{"formula": "pseudomorphic In0.5Ga0.5As/InP(001)", "case": "mean line of the regular As atoms inside the In0.5Ga0.5As in a stack", "xc": "r²SCAN ΔSCF on HSE06 geometries", "remark": "one small model of the interface; the alloy is an ordered stand-in", "As 3d core-level shift vs. AsH3 gas (solid BE from the In0.5Ga0.5As VBM, gas BE from the vacuum level) [eV]": -8.39}
{"formula": "Al2O3/In0.5Ga0.5As(110)", "case": "mean line of the regular As atoms inside the In0.5Ga0.5As in a stack", "xc": "PBEsol ΔSCF on HSE06 geometries", "remark": "one small model of the interface; the alloy is an ordered stand-in", "As 3d core-level shift vs. AsH3 gas (solid BE from the In0.5Ga0.5As VBM, gas BE from the vacuum level) [eV]": -8.05}